| formula | symmetry | theory | formation energy [eV per atom] | experiment |
|---|---|---|---|---|
| Sr2PbFeO6 | I4/m | r²SCAN+U | -2.07 | - |
| monoclinic Mg(ClO4)2·2H2O | C2/m | r²SCAN+rVV10 | -0.78 | formation enthalpy = -291.3 kcal/mol for Mg(ClO4)2(H2O)2 (298 K) |